Simulation summary

transition-state theory on optB88-vdW//r²SCAN+rVV10 gives HfCl4 adsorbed on a full inhibitor layer of aniline (bound by aniline → C6H6N* + ½ H2; 2.7 per nm²) on clean W(110) (cell footprint 1.48 nm², gas pressure set to 10 Pa) (remark: not checked against measurements; with estimated vibrations) a log10 θ<sub>eq</sub> of the intact molecule at 250 °C, neglecting reactions of -7.6.
r²SCAN+rVV10 gives bis(tert-butylimido)bis(dimethylamido)molybdenum adsorbed on H/O/TiN(111) with a full O layer on the next-layer N sites and an H:O ratio of 1:3, H sitting on O (in-plane cell area 1.62 nm²) (remark: not checked against measurements) a molecular ΔE<sub>ads</sub> (negative for binding) of -1.41 eV.
transition-state theory on HSE06-D3(BJ)//r²SCAN+rVV10 predicts that the reaction Hf(NMe2)4 → HfC8H24N4(H)* (in which the surface's O-H bond parts, with what it took from the surface in brackets; Hf(NMe2)4 = tetrakis(dimethylamido)hafnium) at a full inhibitor layer of dichlorodimethylsilane (bound by SiMe2Cl2 + H* → SiC2H6Cl* + HCl; 3.3 per nm²) on amorphous HfO2 with 6.7 OH per nm² (1.19 nm² cell, gas at 10 Pa) (remark: not checked against measurements; one patch of a glass that a learned potential made; with estimated vibrations) has a log10 of the first-order rate constant for reaction of the adsorbed species, in s⁻¹, at 250 °C of 2.3.
optB88-vdW//r²SCAN+rVV10 gives the reaction MoCl5 → MoCl4* + Cl* (opening one of the surface's Si-O bonds) on (101) surface of α-cristobalite SiO<sub>2</sub> at a coverage of 4.9 OCH<sub>3</sub> nm⁻² (in-plane cell area 1.63 nm²) (remark: not checked against measurements) a ΔE<sub>rxn</sub> (separated reactants → adsorbed products) of 0.98 eV.
optB88-vdW//r²SCAN+rVV10 gives the reaction [C5H14NSi]* + Cu(hfac)2 → hfac* + [C5H14NSi]Cu(hfac)* (Cu(hfac)2 = bis(hexafluoroacetylacetonato)copper) at a full inhibitor layer of (dimethylamino)trimethylsilane (bound by SiMe3(NMe2) → SiC5H14N* + ½ H2; 1.9 per nm²) on clean Ru(0001) (in-plane cell area 1.57 nm²) (remark: not checked against measurements) a ΔE<sub>rxn</sub> (separated reactants → adsorbed products) of -1.85 eV.
transition-state theory on r²SCAN+rVV10 predicts that the reaction Ru(tmm)(CO)3 → Ru(tmm)(CO)2* + CO* (Ru(tmm)(CO)3 = tricarbonyl(trimethylenemethane)ruthenium) at a full inhibitor layer of p-toluidine (bound by toluidine → C7H8N* + ½ H2; 4.0 per nm²) on clean Cu(111) (cell footprint 1.48 nm², gas pressure set to 10 Pa) (remark: not checked against measurements; a surface atom is drawn up, over an unknown barrier; an unconfirmed saddle; the inhibitors move aside, over an unknown barrier; the product can fall back, so it assumes a further step that takes 1 s; with estimated vibrations) has a log10 of the net rate per site in s⁻¹ at 150 °C, ignoring competing reactions of -28.4, a log10 of the net rate per site in s⁻¹ at 250 °C, ignoring competing reactions of -25.5 and a log10 of the net rate per site in s⁻¹ at 350 °C, ignoring competing reactions of -23.5.